formula & symmetry & system & theory & remark & result \\
\hline
InGaZnO₄ quenched into the amorphous state at 3 K ps⁻¹ & - & O atom (neighbours Zn at 1.94 Å (which has 4 O), Zn at 2.03 Å (4 O), Zn at 2.11 Å (4 O), In at 2.13 Å (6 O); 3.46 Å from the defect) at an O vacancy (charge +2; the missing O was bonded to 2 In and 2 Zn; nearest metals Zn at 2.1 Å, In at 2.2 Å, In at 2.3 Å, Zn at 2.5 Å and Ga at 2.7 Å), 1 eV broadening, energy scale calibrated to ZnO's measured peak & r2SCAN with half a core hole & such values missed their lab check; a learned potential made the glass; includes a lasting rearrangement of the glass & leading-edge position of the O K-edge XAS at σ_abs = 0.25 Mb 531.96 eV; O K-edge XAS centroid (528–548 eV) 538.62 eV; O K-edge XANES peak energy (peak 1 of 4) 534.0 eV; energy of the 2nd of 4 peaks in the O K-edge XANES 536.3 eV; energy position of peak 3 of 4 in the O K-edge absorption spectrum 542.6 eV; X-ray absorption peak energy Ep (O K edge, 4th of 4 peaks) 544.8 eV \\
interstitial-type Ga defect near the boundary of non-crystalline Al₂O₃ on non-crystalline InGaZn₄O₇ & - & 4.6 Å into the amorphous Al2O3 from interface 2, bonded to 4 O at charge +3, bonded to 1 O at charge +1 & HSE06 & one site in one model & total spin moment in charge state +2 1 Bohr magnetons; minimum bond length at the Ga atom (Ga–O bond), charge state +2 1.910 Å; atomic charge of Ga in the intrinsic atomic orbital basis, charge state +2 0.83 e; max. Hirshfeld spin per atom (Ga, q = +2) 0.47 Bohr magnetons \\
C-type Y₂O₃ & - & complex formed by a Si-for-Y substitution and a Si-for-Y substitution, charge +2, C1 symmetry, local vibrational mode: the 8th highest of 8 & r²SCAN & - & fraction of the mode's kinetic energy on an O atom 1.69 Å from the defect's Si (largest fraction among 4 such atoms) 0.33; KE(O)/KE(mode) for O at 1.69 Å from defect Si (2nd highest ratio of 4 such atoms) 0.30; kinetic energy distribution (KED) fraction for one of the two Si atoms in the defect 0.15; mode kinetic energy fraction on O at 1.69 Å from the defect Si atom (3rd highest value among 4 such neighbors) 0.07; fractional contribution to the kinetic energy of the mode from one oxygen atom located 1.66 Å from the defect silicon 0.05; weight in the mode's kinetic energy distribution (KED) of a single O at 1.69 Å from the defect Si, 4th highest of 4 such atoms 0.03 \\
A-La₂O₃ & - & complex formed by the O vacancy and a Sr-for-La substitution, charge 0, spin 1/2, on the O site with 6 La at a mean 2.73 Å, about Cs symmetry, nucleus: La with 6 O at 2.30 to 2.72 Å, with the most spin & DD-PBE0 on HSE06 geometries & the isotropic part lacks core polarization & ¹³⁹La isotropic hyperfine coupling constant 141 MHz; lanthanum-139 axial hyperfine parameter b (with A∥ = a + 2b) 23.3 MHz \\
decomposition of chemisorbed or physisorbed CCOH to surface-bound CCO and H on Al/Ru-terminated RuAl(110) & - & - & harmonic transition-state theory on rev-vdW-DF2 & this method missed its lab check on barriers & log10 of the forward rate coefficient in s⁻¹ at 200 °C 5.3; log10 of the forward rate coefficient in s⁻¹ at 300 °C 6.6; log10 of the forward rate coefficient in s⁻¹ at 400 °C 7.5; log10(k_rev/s⁻¹) at 300 °C, per site at unit coverages -1.3 \\
sapphire (Al₂O₃) & - & complex formed by a Zr-for-Al substitution and a Mg-for-Al substitution, charge 0, atom: O with 2 Al at 1.81 to 1.91 Å, 1 Zr at 1.95 Å and 1 Mg at 2.13 Å, 2.0 Å from the defect & HSE06 ΔSCF on r2SCAN geometries & such values missed their lab check & O 1s core-level binding energy shift from the defect-free crystal -0.06 eV \\
gaseous GeBr3 & - & name: tribromogermyl radical & G0W0@ωB97X-D3(BJ)//ωB97X-D3(BJ) & not checked against measurements & IE of occupied level 7, numbered from the top with degenerate levels merged 12.5 eV; IE of occupied level 8, numbered from the top with degenerate levels merged 13.0 eV; IE of occupied level 9, numbered from the top with degenerate levels merged 13.4 eV; IE of occupied level 10, numbered from the top with degenerate levels merged 17.1 eV; IE of occupied level 11, numbered from the top with degenerate levels merged 17.6 eV; IE of occupied level 12, numbered from the top with degenerate levels merged 24.3 eV \\
zinc-blende GaP & F-43m & Li on Ga's site, charge -1, spin 1/2, about C3v symmetry, nucleus: P with 4 Ga at 2.36 to 2.38 Å, 3.75 Å from the atom with the most spin, mean of 3 alike & HSE06 & the isotropic part lacks core polarization & ³¹P Fermi contact hyperfine constant 27.2 MHz; ³¹P anisotropic hyperfine coupling constant b (A∥ = a + 2b) 21.4 MHz \\